First-principles data

Q: What does VASP (RPBE) give for the Au/Rh/Pd(111) surface?
A: The d-band centre is -3.36 eV, the lowest exchange energy with the second layer is 0.38 eV, the height of OH above the scaling line is 0.14 eV and the overpotential of oxygen reduction is 0.930 V.